Calculated properties

When Re3Se4Br (P-1) is calculated with r2SCAN+rVV10, the net magnetic moment μ is 0.00 μB/atom.
We ran DFT-r2SCAN on TlMnSe2 (C2/m) and found that its net magnetic moment μ is 0.00 μB/atom.